* amorphous InGaZnO_x (In/Ga/Zn molar ratio 3/1/2), O atom (bonded to 3 In and 1 Ga; 3.96 Å from the defect) at an O vacancy with one H 2.1 Å away (charge -1; as H on metal; the missing O was bonded to 3 In; the metals nearest to the vacant site are In at 1.8 Å, In at 2.1 Å, In at 2.5 Å, In at 3.7 Å and In at 3.7 Å): DFT-r2SCAN (remark: such values missed their lab check; a learned potential made the glass; the structure isn't a minimum in HSE06; it may ionize in a larger cell; metals trap two of the electrons, and in HSE06 such forms are almost never as stable as charge +1) C_Q (e²qQ/h) of ¹⁷O -2.14 MHz, EFG tensor asymmetry 0.31
* Ca/Si co-substituted wurtzite GaN with cation-site fractions of 16.7% Ca and 16.7% Si, film orientation (0001), biaxial strain 0%, one Ga32Ca8Si8N48 SQS, switching path: uniform, via layered hexagonal: DFT-PBEsol (remark: the same calculation in r2SCAN+rVV10 missed its lab check; real films switch at far lower fields) intrinsic Ec from the steepest slope of the path (forward) 41.0 MV/cm, ideal coercive field from the steepest point of the switching energy profile, backward 44.4 MV/cm
* gaseous NbCl5(OMe2)⁻, doublet, anion of: pentachloro(dimethyl ether)niobium: ωB97X-D3(BJ) maximum Hirshfeld atomic spin population for Cl 0.07, Hirshfeld spin population on the dimethyl ether ligand 0.02
* α-quartz SiO2, Mg–S complex (Mg(Si)–S(O)), charge -1, spin 1/2, about C1 symmetry, nucleus: O with 2 Si at 1.61 to 1.62 Å, 3.17 Å from the atom with the most spin: DFT-HSE06 ¹⁷O HFC principal value Aii (lowest in magnitude) -8.43 MHz, intermediate-magnitude principal value of the ¹⁷O hyperfine tensor -8.46 MHz, largest-magnitude principal value of the ¹⁷O hyperfine tensor -16.2 MHz, A_iso^core(¹⁷O) 1.78 MHz
* N2 adsorbed on Ir(111) precovered with 7.8 CO per nm², 1.03 nm² cell: optB88-vdW//rev-vdW-DF2 (remark: the same calculation in rev-vdW-DF2 missed its lab check on clean surfaces) adsorption energy E_ads (negative = bound) -0.19 eV, change in adsorbate binding energy from the clean surface (positive = weakened, negative = strengthened) 0.41 eV
* ordered Hf0.5Zr0.5O2 (P21), K incorporated on the Hf sublattice (K(Hf)), atomically ordered alloy: DD-RSH-CAM (remark: a further charge may be stable) maximum stable charge state 2 e, minimum stable charge state -3 e
* bare W(110) surface, C atom (bonded to H and 2 C, and to W of the surface; one of 3 alike) of intact adsorbed aniline, surface coverage 0.88 nm⁻²: RPBE ΔSCF on r2SCAN+rVV10 geometries (remark: not checked against measurements) core-level C 1s binding-energy shift (relative to C bonded to H and 2 C in gaseous aniline, a mean over 3 such atoms, after adding the adsorbate-free surface's work function) -0.82 eV
* C on O's site with added H near the interface of amorphous SiO2 on amorphous InGaZnO4 (model 2), distance from interface 2 into the amorphous InGaZnO4: 3.4 Å: DFT-HSE06 (remark: one site in one model; includes a wider rearrangement of the stack; an unsure charge correction; its depth differs with its charge; the passivant doesn't stay bonded at the defect; not checked against measurements) energy change on passivation, atoms exchanged with H2 molecules, Fermi level at midgap of amorphous InGaZnO4 (negative if exothermic) -1.73 eV
* pre-reactive complex for gas-phase ligand exchange between SnCl2 and SiH2I2 to form SnClI and SiH2ClI, multiplicity: singlet: PW6B95-D3(BJ)//ωB97X-D3(BJ) (remark: not checked against measurements) relative enthalpy at 298 K (vs. separated reactants) -36.2 kJ/mol
* pristine Ni(111) surface, reaction H2O → OH* + H* (dissociative adsorption), slab model with a 0.83 nm² lateral cell: r2SCAN+rVV10 TS bond length of the H–O bond that is cleaved 1.52 Å, lower-bound estimate of the transition structure's imaginary frequency 917 1/cm
* zincblende ZnS (F-43m), vacancy–H complex (Vac(S)–H(i)), charge -1, atom: Zn with 3 S at 2.43 to 2.69 Å and 1 Zn at 2.44 Å, 1.9 Å from the defect: r2SCAN ΔSCF (remark: such values missed their lab check, which had only other elements) binding-energy shift of the Zn 2p photoemission peak from its position in the defect-free material -0.99 eV, Zn 2p initial-state CLS vs. defect-free bulk -0.85 eV, final-state term of the Zn 2p CLS (referenced to the defect-free bulk) -0.14 eV
* β-Si3N4(0001) with 6.0 NH2 and 6.0 NH per nm², band of the bend of NH bonded to two Si (the higher in wavenumber of 2 such; one mode per cell) at the reacting site after the step Ru(chd)(CO)3 → Ru(chd)(CO)2* + CO (chd = 1,3-cyclohexadiene), 1.5 nm² cell: rev-vdW-DF2 (remark: not checked against measurements; the product may have lower forms) IR intensity per cell with the field normal to the surface 8.8 km/mol
* reaction intermediate of Ga(C2H5)3 + Ga(CH3)3 → Ga(C2H5)2(CH3) + Ga(C2H5)(CH3)2 (ligand exchange, gas phase), 2S+1 = 1, bonds present: old and new, off-path structure: ωB97X-D3(BJ) Ga···C separation for the longer bond made in the reaction 2.35 Å, Mayer bond order of the longer Ga-C bond formed in the reaction 0.35
* AlAs (F-43m), (100) equi-biaxial tensile straining with free Poisson relaxation perpendicular to the plane: DFT-r2SCAN length of the most stretched Al–As bond at 0% biaxial strain 2.457 Å, length of the most stretched Al–As bond at 0.8% biaxial strain 2.464 Å, length of the most stretched Al–As bond at 2% biaxial strain 2.475 Å, length of the most stretched Al–As bond at 4% biaxial strain 2.492 Å, length of the most stretched Al–As bond at 6% biaxial strain 2.510 Å, length of the most stretched Al–As bond at 8% biaxial strain 2.527 Å
* 3C-SiC, Cr incorporated on the Si sublattice (Cr(Si)), total spin moment of 1 μB in the +1 charge state and 2 μB in the 0 charge state: DFT-HSE06 mass-weighted atomic displacement between the relaxed +1 and 0 charge states 0.58 amu^½ Å, largest atomic displacement between the +1 and 0 charge states 0.06 Å
* aqueous [Ce(C5H7O2)(OH)(H2O)6]²⁺, tricapped trigonal prismatic, singlet, ligand bound by 2 carbonyl O; ligand, in any protonation state: acetylacetonate: ωB97M-V/SMD//B3LYP-D4 with no outer waters IAO partial charge of Ce 1.36 e, intrinsic atomic orbital charge on the acetylacetonate ligand -0.20 e, average H2O ligand charge (IAO) 0.18 e, IAO charge on the hydroxide ligand -0.25 e, IAO partial charge of the most positively charged hydrogen atom 0.430 e